DFT results

r2SCAN meta-GGA gives a neutral vacancy on the nitrogen sublattice (V$_{N}$) (next to 3 Mo, 2 Ta and 1 W) in monoclinic Mo2 N4 Ta1 W1 in C2, monoclinic (calculated in a cell of 24 atoms) a density of states within about 0.4 eV of the Fermi level of 0.396 states/eV per atom. DFT (PBEsol) gives a potassium-for-lanthanum substitution (K$_{La}$) (3-fold site) in orthorhombic La5 Pt2 Sn1 in Fmmm, orthorhombic (1 out of 20) a density of states within about 0.4 eV of the Fermi level of 1.028 states/eV per atom. r²SCAN+SOC predicts that Bi substituting for Ge (site 2 of 6) in Ge6Si5C in Pm (1 in 12) has a density of states within about 0.4 eV of the Fermi level of 0.123 states/eV per atom. HISS gives tetragonal Ir4 Mg8 Sr1 in I4/mmm, tetragonal a density of states within about 0.4 eV of the Fermi level of 0.411 states/eV per atom.